According to DFT-r2SCAN, the 119Sn Mössbauer spectrum of BaPt2AlSn (P21/m) has a chemical isomer shift of tin relative to SnO2 or CaSnO3 of 1.83 mm/s, a quadrupole splitting (QS) at the Sn site of -0.32 mm/s, an EFG V_zz (Sn) of 3.87 ×10²¹ V/m² and a Sn quadrupolar asymmetry parameter η_Q of 0.21.
At the DFT-r2SCAN level, the 119Sn nuclear gamma resonance (NGR) spectrum of Ti6ZnSn (No. 187) shows a chemical isomer shift of tin relative to SnO2 or CaSnO3 of 1.49 mm/s, a quadrupole splitting (QS) at the Sn site of -0.07 mm/s, an EFG V_zz (Sn) of 0.80 ×10²¹ V/m² and a Sn quadrupolar asymmetry parameter η_Q of 0.00.
At the r2SCAN+rVV10 level, the 119Sn Mössbauer spectrum of La6Sn2SbTe3 (C2/m) shows a chemical isomer shift of tin relative to SnO2 or CaSnO3 of 1.97 mm/s, a quadrupole splitting (QS) at the Sn site of -0.12 mm/s, an EFG V_zz (Sn) of 1.45 ×10²¹ V/m² and a Sn quadrupolar asymmetry parameter η_Q of 0.03.
According to DFT-r2SCAN, the 119Sn Mössbauer spectrum of K2SnCl2F4 (I4/mmm) has a chemical isomer shift of tin relative to SnO2 or CaSnO3 of 0.03 mm/s, a quadrupole splitting (QS) at the Sn site of -0.30 mm/s, an EFG V_zz (Sn) of 3.66 ×10²¹ V/m² and a Sn quadrupolar asymmetry parameter η_Q of 0.00.
According to r2SCAN+rVV10, the 119Sn nuclear gamma resonance (NGR) spectrum of SnICl (No. 62) has a chemical isomer shift of tin relative to SnO2 or CaSnO3 of 3.90 mm/s, a quadrupole splitting (QS) at the Sn site of 0.64 mm/s, an EFG V_zz (Sn) of -7.29 ×10²¹ V/m² and a Sn quadrupolar asymmetry parameter η_Q of 0.64.
At the DFT-r2SCAN level, the 119Sn nuclear gamma resonance (NGR) spectrum of Zn3SnS2F6 (No. 164) shows a chemical isomer shift of tin relative to SnO2 or CaSnO3 of -0.22 mm/s, a quadrupole splitting (QS) at the Sn site of 0.05 mm/s, an EFG V_zz (Sn) of -0.56 ×10²¹ V/m² and a Sn quadrupolar asymmetry parameter η_Q of 0.00.
According to DFT-r2SCAN, the 119Sn nuclear gamma resonance (NGR) spectrum of La3Ni2RhSn3 (No. 189) has a chemical isomer shift of tin relative to SnO2 or CaSnO3 of 1.78 mm/s, a quadrupole splitting (QS) at the Sn site of -0.87 mm/s, an EFG V_zz (Sn) of 9.49 ×10²¹ V/m² and a Sn quadrupolar asymmetry parameter η_Q of 0.80.